r²SCAN predicts that Zn2TiMoN4 (R-3m) has an E<sub>f</sub> of -0.67 eV per atom.

r²SCAN+rVV10 gives SnIrO4 (P21/c) a density of 9.23 g/cm^3, a signed distance to the hull of all other phases (positive above) of 23 meV per atom, an atomisation energy per atom of 5.19 eV per atom and a total density of states (TDOS) at E<sub>F</sub> of 0.23 per eV per atom.

r²SCAN predicts that Sn<sub>2</sub>InAu<sub>2</sub>Si<sub>3</sub> (No. 12) has an E<sub>f</sub> of -0.05 eV per atom.

r²SCAN predicts that ZnCu<sub>3</sub>TlS<sub>3</sub> (No. 25) has an average volume per atom of 18.3 Å^3/atom.

r²SCAN predicts that Hf<sub>2</sub>PdO<sub>6</sub> (No. 14) has an E<sub>f</sub> of -2.64 eV per atom.

r²SCAN+rVV10 predicts that MnAg<sub>4</sub>O<sub>3</sub>S (No. 1) has an average volume per atom of 15.0 Å^3/atom.

r²SCAN predicts that AlRh<sub>4</sub>FeSc<sub>2</sub>B<sub>2</sub> (No. 127) has a density of 8.00 g/cm^3, a signed distance to the hull of all other phases (positive above) of 16 meV per atom, an atomisation energy per atom of 5.95 eV per atom and a total density of states (TDOS) at E<sub>F</sub> of 0.32 per eV per atom.

r²SCAN predicts that CrNbCs<sub>2</sub>As<sub>4</sub> (No. 70) (spin-restricted) has an E<sub>f</sub> of -0.28 eV per atom.

r²SCAN gives PbPtSe (P213) a compression modulus of 102 GPa.

r²SCAN+U gives Zn7Mo6O24 (P-1) an E<sub>f</sub> of -1.82 eV per atom.

r²SCAN+U+rVV10 predicts that Fe<sub>3</sub>(HPO<sub>4</sub>)(H<sub>2</sub>PO<sub>4</sub>)(OH)<sub>6</sub>·6H<sub>2</sub>O (No. 1) has an energy gain of the lowest magnetic state found (collinear or noncollinear) over the trial's own order of 11.4 meV per magnetic atom, an energy gain of noncollinear order at fixed geometry of 10.6 meV per magnetic atom, an angle between moments on the nearest non-collinearly aligned neighbours of 120 degrees, a noncollinear (NCL) energy gain ΔE vs. the lowest collinear (CL) state of 11.4 meV per magnetic atom, a stabilisation energy of non-coplanar magnetic order with respect to the lowest-energy planar or collinear order of 0.0 meV per magnetic atom and an E<sub>FM</sub> − E<sub>min</sub> (minimum over collinear and non-collinear orders) of 100 meV per magnetic atom.

r²SCAN predicts that ZrCoPd2 (P3m1) has an E<sub>f</sub> of -0.55 eV per atom.

r²SCAN+U gives cuprous ferrite (No. 199) a density of 3.75 g/cm^3 and a signed distance to the hull of all other phases (positive above) of 242 meV per atom. Experimentally, CuFeO2 (delafossite, R-3m) has a density of 5.41 g/cm³ (natural mineral).

r²SCAN gives VOsSi (Pnma) a shear elastic modulus of 116.2 GPa and an E of 296 GPa.

HSE06 predicts that Ca<sub>2</sub>SBr<sub>2</sub> (No. 166) has a calculated E<sub>g</sub>^dir of 5.37 eV.

r²SCAN+U predicts that InFe<sub>3</sub>O<sub>6</sub> (No. 8) has a calculated E<sub>g</sub>^dir of 2.26 eV.

r²SCAN gives the (001) surface plane of CrMgAs (No. 129) a surface energy of 0.76 J/m2.

r²SCAN+rVV10 gives Si<sub>3</sub>BP<sub>5</sub> (No. 8) a density of 2.38 g/cm^3, a signed distance to the hull of all other phases (positive above) of 61 meV per atom and an atomisation energy per atom of 4.46 eV per atom.

r²SCAN+rVV10 gives Y2RuO6 (P2/c) a maximum on-site magnetic moment of 0.92 Bohr magnetons, a spontaneous magnetization of 0.00 T and an energy gain of the FM state over the most stable alternative spin configuration of -14 meV per magnetic atom.

r²SCAN+U gives FeLi<sub>2</sub>F<sub>4</sub> (No. 12) an average volume per atom of 10.7 Å^3/atom.

r²SCAN+DMFT at 600 K with no U on the anions and a fixed double counting predicts that Fe7AlN2 (Fm-3m) (double counting: fixed, bands: r2scan, kelvin: 600) has a magnetic-ion share of the DMFT DOS at the gap edge where that share is smaller (0 if gapless or if a wide band sets the gap) of 0.00 %.

r²SCAN+rVV10 predicts that BiGeSe<sub>4</sub> (No. 14) has a net magnetic moment μ of 0.00 μB per atom.

r²SCAN predicts that Ir<sub>2</sub>Sc<sub>6</sub>B (No. 123) has an average volume per atom of 20.3 Å^3/atom.

r²SCAN gives RbKAgO<sub>4</sub>N (No. 29) (spin-restricted) a density of 3.63 g/cm^3 and an atomisation energy per atom of 3.49 eV per atom.

r²SCAN predicts that the (210) surface plane of FeCo<sub>2</sub>Si (No. 225) has a surface energy of 2.68 J/m2.

r²SCAN predicts that Ba<sub>2</sub>OI<sub>2</sub> (No. 72) has an E<sub>f</sub> of -2.49 eV per atom.

r²SCAN+rVV10 gives LiAlHO (Cm) a net magnetic moment μ of 0.00 μB per atom.

r²SCAN predicts that the (310) surface plane of Pd<sub>3</sub>Ni<sub>2</sub> (No. 139) has a surface energy of 1.68 J/m2.

r²SCAN+U predicts that FeScRuO5 (Cmc21) has a maximum on-site magnetic moment of 3.87 Bohr magnetons, a spontaneous magnetization of 0.00 T and an energy gain of the FM state over the most stable alternative spin configuration of -73 meV per magnetic atom.

derived from ABINIT (r²SCAN) and from the RPA on formation and cohesion (on r²SCAN's orbitals) predicts that In<sub>2</sub>Ir (No. 225) has a formation energy difference (RPA − DFT) of 0.07 eV per atom.

PBEsol+DMFT at 600 K with a fixed double counting gives Nb5Co3 (P4/mmm) (double counting: fixed, bands: pbesol, kelvin: 600) a magnetic-ion share of the DMFT DOS at the gap edge where that share is smaller (0 if gapless or if a wide band sets the gap) of 0.00 %.

r²SCAN gives Ti15MnC15H (R-3m) an average volume per atom of 10.1 Å^3/atom.